Calculated properties

Formula  Space group  Functional  Result
Cu-Ni-Pt compound CuNiPt₂  P-1  HSE06  average DOS within approximately ±0.2 eV of the Fermi level 0.301 states/eV per atom; spin polarisation in the vicinity of the Fermi level -17.94 %; largest local spin magnetic moment μ_spin 1.401 μ_B
Xe  Im-3m  HSE06+D3  atomic volume 72.8 Å³/atom